DFT results

* CoCu(10-11) surface (R-3m), 8.5 Å thick film: GGA-PBEsol average nearest-neighbor distance 2.413 angstrom, slab thickness d between the centres of the outermost atoms 7.915 angstrom, smallest interatomic separation 2.363 angstrom
* InGa5Al2P8 (Pm), neutral Ga vacancy defect (Vac(Ga)) (site 3 of 5), 32-atom simulation cell: r²SCAN mean outward NN displacement Δr around the defect 0.002 angstrom, max. displacement of host atoms 0.106 angstrom
* Ca7Pd2Au2(010) surface (Imm2), 15.2 Å thick film: r²SCAN E_surf 0.75 J m-2
* MgHfTi2O7 (C2), neutral native Ti interstitial (Ti(i)), 33-atom simulation cell: r²SCAN+rVV10 total spin moment per cell 2 μB, maximum site-projected spin moment 1.016 μB